{"compound": "Mg2TeSe", "space_group": "P4/mmm", "system": "1 + 1 superlattice", "method": "PBEsol", "average electron effective mass [m_e]": 0.22}
{"compound": "CdHg₂Zn₃Se₃S₃", "space_group": "Cm, no. 8", "system": "superlattice with a 1 + 1 repeat", "method": "r2SCAN", "average electron effective mass [m_e]": 0.08}
{"compound": "Y2TaNbO8", "space_group": "P2", "system": "1 + 1 superlattice", "method": "PBEsol", "average electron effective mass [m_e]": 2.99}
{"compound": "GaAlP2", "space_group": "Pmc21", "method": "LDA", "average electron effective mass [m_e]": 0.30}
{"compound": "TiSiO₄", "space_group": "Cmmm, no. 65", "method": "AM05", "average electron effective mass [m_e]": 0.83}
{"compound": "CuAu-ordered Ga₂PAs", "space_group": "P4̄m2, no. 115", "method": "r2SCAN+rVV10", "average electron effective mass [m_e]": 0.32}
{"compound": "NaLaSn₂O₆", "space_group": "P4/mmm, no. 123", "method": "LDA", "average electron effective mass [m_e]": 0.20}
{"compound": "TaN", "space_group": "I4₁md, no. 109", "method": "PBE", "average electron effective mass [m_e]": 0.46}